When Al4SeS3 (Pm) is calculated with r2SCAN, the volume is 24.0 Å³/atom.

When BaInP (I4$_1$md) (P = 3 GPa) is calculated with optB86b-vdW, the volume is 28.0 Å³/atom.

When ordered In$_{0.75}$Ga$_{0.25}$As (R3m) (under biaxial strain of -0.8% in the (0001) plane) is calculated with MACE-MPA-0 (machine-learned potential), the volume is 28.0 Å³/atom.

We ran SevenNet-l3i5 (machine-learned potential) on FeNiPdPt (Pmmm) (under biaxial strain of -1.5% in the (010) plane) and found that its volume is 13.6 Å³/atom.